First-principles data

compound	system	functional	In-Sb Wiberg bond order (bond to the leaving group)	intrinsic atomic orbital charge on the central In [e]	intrinsic atomic orbital charge on the leaving Sb [e]	In-O Wiberg bond order (forming bond)
first transition state of In-Sb bond breaking in the aqueous etching of InSb by H3PO4 (modeled with the In(OH)2(H2O)-SbH2 cluster)	3 further explicit waters, etchant at 1 mol/L, a path on which the metal first binds the new group; at this point: In-O forms	ωB97M-V/SMD//B3LYP-D4	1	1.23	0.12	0.13